Within PBEsol on r2SCAN geometries, the recoil ejection of HfF from the surface of reconstructed m-HfO₂(001) (initially bare) with 11.4 per nm² of O→2 F substitutions (HfF with its bridging ligands kicked collectively along the outward normal, 3 Hf–O + 3 Hf–F + 1 F–Hf bonds to the surface, Hf depth 1.41 Å below the top atom, cell area 1.06 nm², 0 K) (remark: not checked against measurements) is found to have a frozen-atom removal energy (to take neutral HfF far away with every atom frozen) of 22.45 eV.